{"formula": "orthorhombic Y₂TeSe₂", "sg": "#71", "xc": "r²SCAN+rVV10", "distance to the next valence band [eV]": 0.10}
{"formula": "tetragonal AuNi₃La₂As₄", "sg": "#115", "xc": "DFT (r2SCAN)", "unscreened plasma energy of free electrons [eV]": 3.28, "least unscreened plasma energy over polarisations [eV]": 2.79, "lowest plasmon [eV]": 15.77, "sunlight absorbed by an opaque piece [%]": 48, "daylight through a 10 nm film [%]": 30, "width of hyperbolic range [eV]": 0.00}
{"formula": "tetragonal Pt₆RhHf", "sg": "#123", "xc": "DFT (r2SCAN)", "site moments (Rh) [μB]": 0.95}
{"formula": "C13H19NO4S", "sg": "P21", "xc": "r²SCAN+SOC", "r2SCAN gap with the coupling [eV]": 3.60}
{"formula": "monoclinic U₂Ca₃SrN₆", "sg": "#12", "xc": "DFT (r2SCAN)", "energy above hull [meV/atom]": 64, "cohesive energy [eV/atom]": 5.45, "density [g/cm³]": 6.80, "formation energy with spin-orbit coupling [eV/atom]": -1.494}
{"formula": "trigonal TlRb₃Te₂O₈", "sg": "#164", "xc": "DFT (r2SCAN)", "electrons per atom (filled shells, Te 5s)": 0.7, "band centre from the valence band top (filled shells, Te 5s) [eV]": -8.31, "electrons per atom (filled shells, Te 5p)": 1.4, "band centre from the valence band top (filled shells, Te 5p) [eV]": -4.27, "electrons per atom (filled shells, O 2p)": 5.0, "band centre from the valence band top (filled shells, O 2p) [eV]": -1.99}
{"formula": "orthorhombic ZnErCsSe₃", "sg": "#63", "xc": "r²SCAN+rVV10", "elastic constant (C11) [GPa]": 74.3, "elastic constant (C12) [GPa]": 16.5, "elastic constant (C13) [GPa]": 12.2, "elastic constant (C22) [GPa]": 40.0, "elastic constant (C23) [GPa]": 12.5, "elastic constant (C33) [GPa]": 90.9}
{"formula": "orthorhombic Al₂Ag₂CuCa", "sg": "#65", "xc": "DFT (r2SCAN)", "electrons per atom (filled shells, Cu 3d)": 9.8, "band centre from the Fermi level (filled shells, Cu 3d) [eV]": -3.35, "electrons per atom (filled shells, Ag 4d)": 9.8, "band centre from the Fermi level (filled shells, Ag 4d) [eV]": -5.50, "electrons per atom (filled shells, Al 3p)": 2.8, "band centre from the Fermi level (filled shells, Al 3p) [eV]": -3.10}
{"formula": "orthorhombic CuCs₂Br₂Cl₂", "sg": "#64", "xc": "hybrid DFT (HSE06)", "theoretical band gap [eV]": 2.49}
{"formula": "cubic Nb₉Ta₇", "sg": "#221", "xc": "DFT (r2SCAN)", "mean Bader basin volume (Ta) [Å³]": 18.9, "mean Bader basin volume (Nb) [Å³]": 17.4}
{"formula": "K2PbF6", "sg": "P-3m1", "xc": "r²SCAN+SOC", "valence spin splitting [meV]": 0.00, "valence spin splitting coefficient α [eV Å]": 0.00, "conduction spin splitting [meV]": 0.00, "conduction spin splitting coefficient α [eV Å]": 0.00}
{"formula": "rhombohedral PtNi₆Ca₃C₂", "sg": "#166", "xc": "DFT (r2SCAN)", "states at the Fermi level [per eV per atom]": 0.28}
{"formula": "ScHfSi4", "sg": "Amm2", "xc": "DFT (r2SCAN)", "interband ε2 (0.5 eV)": 43, "interband ε2 (0.75 eV)": 27, "interband ε2 (1 eV)": 27, "interband ε2 (1.25 eV)": 30, "interband ε2 (1.5 eV)": 28, "interband ε2 (2 eV)": 25}
{"formula": "monoclinic Zn₅Ir₂Ca₅", "sg": "#12", "case": "Mössbauer signal from 193Ir nuclei", "xc": "DFT (r2SCAN)", "isomer shift against Ir metal (Ir) [mm/s]": 1.60}
{"formula": "orthorhombic IrCoCuS₄", "sg": "#74", "xc": "DFT (r2SCAN)", "plasma frequency [eV]": 1.77, "rms Fermi velocity [×10⁵ m/s]": 1.77, "resistivity times mean free path [×10⁻¹⁶ Ω m²]": 30.3, "lowest plasma frequency [eV]": 1.42, "highest plasma frequency [eV]": 2.04, "resistivity times mean free path along best axis [×10⁻¹⁶ Ω m²]": 23.7}
{"formula": "monoclinic PuRb₂Br₄F₂", "sg": "#12", "xc": "r²SCAN+rVV10", "formation energy [eV per atom]": -2.41}
{"formula": "Co", "sg": "Fm-3m", "xc": "DFT (r2SCAN)", "electrons per atom (filled shells, Co 3d)": 7.8, "band centre from the Fermi level (filled shells, Co 3d) [eV]": -2.98}
{"formula": "ZrSi2-type HfGe₂", "xc": "DFT (r2SCAN)", "elastic constant (C11) [GPa]": 215, "elastic constant (C12) [GPa]": 73.2, "elastic constant (C13) [GPa]": 89.8, "elastic constant (C22) [GPa]": 175, "elastic constant (C23) [GPa]": 75.0, "elastic constant (C33) [GPa]": 241}
{"formula": "monoclinic ScCe₂Rb₂S₆", "sg": "#12", "xc": "r²SCAN+rVV10", "quadrupole coupling size (Sc) [MHz]": 3.64, "highest NQR line (Sc) [MHz]": 0.736}
{"formula": "hexagonal AlBa₃N₃", "sg": "#176", "xc": "hybrid DFT (HSE06)", "theoretical least direct gap [eV]": 1.21, "theoretical band gap with spin-orbit coupling [eV]": 1.11}
{"formula": "RbNaLaBr5", "sg": "C2/c", "xc": "r²SCAN+rVV10", "formation energy [eV per atom]": -2.02}
{"formula": "triclinic C₁₂H₈Cl₂CoN₄S₂", "sg": "#2", "xc": "r²SCAN+rVV10", "other spins edge below the valence band top [eV]": 0.33, "other spins edge above the conduction band bottom [eV]": 0.83}
{"formula": "tetragonal Zn₂BaGe₂", "sg": "#139", "xc": "DFT (r2SCAN)", "electrons per atom (filled shells, Ba 5p)": 6.0, "band centre from the Fermi level (filled shells, Ba 5p) [eV]": -13.40, "electrons per atom (filled shells, Zn 3d)": 10, "band centre from the Fermi level (filled shells, Zn 3d) [eV]": -7.35, "electrons per atom (filled shells, Ge 4s)": 1.8, "band centre from the Fermi level (filled shells, Ge 4s) [eV]": -8.02}
{"formula": "orthorhombic Co₄Ba₂Ge₃As", "sg": "#38", "xc": "DFT (r2SCAN)", "nearest neighbours (Co–As) [Å]": 2.34, "nearest neighbours (Co–Ge) [Å]": 2.35, "nearest neighbours (Ba–As) [Å]": 3.42}
{"formula": "Co6Ge5", "sg": "C2/m", "xc": "DFT (r2SCAN)", "mean Bader basin volume (Co) [Å³]": 11.0, "mean Bader basin volume (Ge) [Å³]": 13.9}
{"formula": "2H-LaBr₂", "xc": "hybrid DFT (HSE06)", "sizes of the largest moments within atomic spheres (La) [μB]": 0.32}
{"formula": "C10H10Br2Cl4CoN2", "sg": "P-1", "xc": "r²SCAN+rVV10", "other spins edge below the valence band top [eV]": 0.97, "other spins edge above the conduction band bottom [eV]": 0.02}
{"formula": "tetragonal SnZn₂Au₂", "sg": "#139", "xc": "DFT (r2SCAN)", "formation energy [eV per atom]": -0.13}
{"formula": "tetragonal ZnAg₄Ca₅", "sg": "#123", "xc": "DFT (r2SCAN)", "electrons per atom (filled shells, Ag 4d)": 9.9, "band centre from the Fermi level (filled shells, Ag 4d) [eV]": -5.04, "electrons per atom (filled shells, Zn 3d)": 10, "band centre from the Fermi level (filled shells, Zn 3d) [eV]": -7.19}
{"formula": "triclinic AsBr₅Cl₆", "sg": "#2", "xc": "r²SCAN+rVV10", "distance to the next valence band [eV]": 0.16}
{"formula": "trigonal Al₂EuSi₂", "sg": "#164", "xc": "r²SCAN+U", "mean spins with what they induce (Eu) [μB]": 7.01}
{"formula": "monoclinic NiSbTe₃", "sg": "#12", "xc": "hybrid DFT (HSE06)", "theoretical band gap [eV]": 0.00}